Task: estimate the PBE0 result for YSc3O6 in Ia-3.
Answer: computed energy band gap 6.19 eV